Simulation summary

Within LDA, perovskite AgNbO3 (stress-free, space group P21/c, pseudocubic axes a ≤ b ≤ c, single domain at 0 K and fixed strain) (remark: the same calculation in r2SCAN+rVV10 missed its lab check; the field probably drives it into or near another form) is found to have a differential permittivity along b averaged over fields from −1 to +1 MV/cm of 228, a change in polarization along b on applying 1 MV/cm of 20.08 μC/cm2 and a W<sub>st</sub> (1 MV/cm, E ∥ b) of 12.36 J/cm³.

Within PBEsol on rescaled r2SCAN geometries, a self-supporting film (orientation (100), thickness 1.75 nm) of CoSi (cobalt monosilicide) [P2<sub>1</sub>3, No. 198] (32 atomic layers, both faces Co/Si-terminated and cut 0.87 Å above the next Co/Si layer, 300 K, current along the more conductive in-plane <100> axis) (remark: not checked against measurements; functionals differ widely on its moments) is found to have a ballistic conductance per width G/W at -0.2 eV relative to the Fermi level of 5.70 G₀/nm, a ballistic conductance per width G/W at -0.1 eV relative to the Fermi level of 4.79 G₀/nm, a ballistic conductance per width G/W at +0.1 eV relative to the Fermi level of 5.09 G₀/nm and a ballistic conductance per width G/W at +0.2 eV relative to the Fermi level of 5.02 G₀/nm.

Within DD-r2SCAN, the Mg<sub>Si</sub> defect in beta-silicon nitride [P6<sub>3</sub>/m, No. 176] (net spin 2 μB at charge 0 and 1 μB at charge -1) (remark: such values missed their lab check) is found to have an effective vibrational energy ħΩ of the charge 0 state along the 0/-1 configuration coordinate of 64 meV, a ΔE<sub>rel</sub> at q = -1, initial geometry q = 0 of 0.95 eV, a S (q = -1, from the q = 0 geometry) of 12, an effective vibrational energy ħΩ of the charge -1 state along the 0/-1 configuration coordinate of 73 meV and a free-to-bound emission linewidth at 0 K (electron capture in charge state 0) of 0.67 eV.

Within B3LYP-D4/C-PCM with no outer waters, Cr(NH<sub>3</sub>)<sub>3</sub>(H<sub>2</sub>O)<sub>3</sub>³⁺ (aq) (octahedral, quartet) is found to have a highest harmonic vibrational frequency of 3786 cm^-1.

(cyclopentadienyl)tris(dimethylamido)hafnium adsorbed on a full inhibitor layer of butanoic acid (bound by nPrCOOH + OH* → C4H7O2* + H2O; 5.0 per nm²) on amorphous HfO2 with 6.7 OH per nm² (1.19 nm² cell, gas at 10 Pa) was studied in transition-state theory on HSE06-D3(BJ)//r2SCAN+rVV10 (remark: not checked against measurements; one patch of a glass that a learned potential made; with estimated vibrations), where its log10 θ<sub>eq</sub> of the intact molecule at 250 °C, neglecting reactions equals -8.7.

A Zn atom (bonded to 4 O; 2.83 Å from the defect) at interstitial H (charge -1; as H on metal; nearest metals In at 1.8 Å, In at 2.1 Å, Zn at 2.2 Å, Zn at 2.8 Å and Ga at 3.0 Å) in a-InGaZnO (In:Ga:Zn = 4:1:1) was studied in r²SCAN (remark: such values missed their lab check; a learned potential made the glass; the structure isn't a minimum in HSE06; usually not the lowest form at this charge), where its ⁶⁷Zn quadrupolar coupling constant C_Q equals 23.3 MHz and its asymmetry η<sub>Q</sub> of the quadrupole coupling tensor equals 0.28.

Within RPBE-D3//r2SCAN+rVV10, SiH<sub>2</sub>Cl<sub>2</sub>/GaN(0001) with OH and H<sub>2</sub>O on the top-layer Ga atoms in a 3:1 ratio (coverage 0.95 per nm², intact) (remark: not checked against measurements; the slab has an unscreened polarization field; the surface is metastable, as it has a lower form; at best metastable, as a reacted form is lower in r2SCAN+rVV10; a bond of the surface opens) is found to have an adsorption energy (negative if bound) of -0.25 eV.

Within transition-state theory on optB88-vdW//r2SCAN+rVV10, the reaction [C4H9S]* + Hf(NMe2)4 → NMe2* + [C4H9S]Hf(NMe2)3 (Hf(NMe2)4 = tetrakis(dimethylamido)hafnium) at a full inhibitor layer of butanethiol (bound by BuSH → C4H9S* + ½ H2; 5.7 per nm²), less one molecule per cell, on bare ruthenium(0001) (1.57 nm² cell, gas at 10 Pa) (remark: not checked against measurements; from a constrained structure, not a true saddle; with estimated vibrations) is found to have a common logarithm of the forward reaction rate coefficient (per second, from the adsorbed state) at 250 °C of -37.1.